Calculated properties

C₁₁H₁₇N₃O₃ (Pc) / r²SCAN+rVV10 / modulus of rigidity (G): 6.4 GPa / Young's modulus: 16.9 GPa / Poisson's ratio: 0.31 / volumetric mass density: 1.47 g cm⁻³ / hydrostatic bulk modulus: 14.0 GPa / universal anisotropic index: 1.9
Ni3Cu (P-6m2) / r²SCAN / modulus of rigidity (G): 79.5 GPa / Young's modulus: 210 GPa / Poisson's ratio: 0.32 / volumetric mass density: 9.24 g cm⁻³ / hydrostatic bulk modulus: 197 GPa / universal anisotropic index: 0.41
Nb4MoMn (P4/mmm) / r²SCAN / modulus of rigidity (G): 73.7 GPa / Young's modulus: 197 GPa / Poisson's ratio: 0.34 / volumetric mass density: 8.84 g cm⁻³ / hydrostatic bulk modulus: 205 GPa / universal anisotropic index: 0.44
ScTe (P6̄m2) / r²SCAN+rVV10 / modulus of rigidity (G): 46.1 GPa / Young's modulus: 113 GPa / Poisson's ratio: 0.22 / volumetric mass density: 5.66 g cm⁻³ / hydrostatic bulk modulus: 66.9 GPa / universal anisotropic index: 0.30 [expt.: ScTe (hexagonal, P63/mmc): density = 5.65 g/cm³ (298 K)]
Sc₄In₃Al (P4/mmm) / r²SCAN / modulus of rigidity (G): 44.5 GPa / Young's modulus: 111 GPa / Poisson's ratio: 0.25 / volumetric mass density: 5.32 g cm⁻³ / hydrostatic bulk modulus: 74.2 GPa / universal anisotropic index: 0.90
La4BiSb3 (I4/mmm) / r²SCAN+rVV10 / modulus of rigidity (G): 32.9 GPa / Young's modulus: 82.6 GPa / Poisson's ratio: 0.26 / volumetric mass density: 6.66 g cm⁻³ / hydrostatic bulk modulus: 56.3 GPa / universal anisotropic index: 1.5
CaLaAg2 (Fm-3m) / r²SCAN / modulus of rigidity (G): 19.9 GPa / Young's modulus: 52.7 GPa / Poisson's ratio: 0.32 / volumetric mass density: 6.22 g cm⁻³ / hydrostatic bulk modulus: 50.2 GPa / universal anisotropic index: 0.15
Sr₂Rh₄Sn₃As (P4̄m2) / r²SCAN / modulus of rigidity (G): 30.8 GPa / Young's modulus: 84.0 GPa / Poisson's ratio: 0.36 / volumetric mass density: 7.88 g cm⁻³ / hydrostatic bulk modulus: 102 GPa / universal anisotropic index: 0.09
CrRuAs (P6̄2m) / r²SCAN / modulus of rigidity (G): 85.3 GPa / Young's modulus: 220 GPa / Poisson's ratio: 0.29 / volumetric mass density: 8.57 g cm⁻³ / hydrostatic bulk modulus: 175 GPa / universal anisotropic index: 0.05
1T-CrSe₂ / r²SCAN+rVV10 / modulus of rigidity (G): 22.8 GPa / Young's modulus: 59.2 GPa / Poisson's ratio: 0.30 / volumetric mass density: 5.74 g cm⁻³ / hydrostatic bulk modulus: 46.7 GPa / universal anisotropic index: 1.4
SrPt4Ag (F-43m) / r²SCAN / modulus of rigidity (G): 59.0 GPa / Young's modulus: 157 GPa / Poisson's ratio: 0.33 / volumetric mass density: 14.6 g cm⁻³ / hydrostatic bulk modulus: 153 GPa / universal anisotropic index: 0.16
Sr₂LaRh (P4/nmm) / r²SCAN / modulus of rigidity (G): 11.1 GPa / Young's modulus: 28.5 GPa / Poisson's ratio: 0.29 / volumetric mass density: 4.35 g cm⁻³ / hydrostatic bulk modulus: 22.2 GPa / universal anisotropic index: 0.23